Calculations on TaPt2 (Immm) with r2SCAN+rVV10 yield a mass per unit volume of 20.22 g/cm^3, an E_hull (compound itself excluded from the hull) of 11 meV/atom, a cohesion energy of 7.67 eV/atom and a density of states at the Fermi level of 0.49 per eV per atom.
Calculations on Hf6FeIn2 (P-62m) with r²SCAN yield a mass per unit volume of 12.00 g/cm^3, an E_hull (compound itself excluded from the hull) of 16 meV/atom, a cohesion energy of 5.48 eV/atom and a density of states at the Fermi level of 0.85 per eV per atom.
With r²SCAN, we obtain for La3Ga (P63/mmc) a mass per unit volume of 6.69 g/cm^3, an E_hull (compound itself excluded from the hull) of 23 meV/atom and a density of states at the Fermi level of 1.17 per eV per atom.
With r2SCAN+rVV10, we obtain for CsClO2 (Cmcm) a mass per unit volume of 3.78 g/cm^3, an E_hull (compound itself excluded from the hull) of 350 meV/atom and a cohesion energy of 2.80 eV/atom.